DFT results

1. Ni3AuBi8 (space group R-3): hybrid DFT (HSE06) density of states within about 0.4 eV of the Fermi level 0.381 states/eV per atom
2. As1 La1 O1 Ru1 (space group P4/nmm), Zr-on-La substitution, Zr doping level: 12.5%: DFT (r2SCAN) density of states within about 0.4 eV of the Fermi level 0.235 states/eV per atom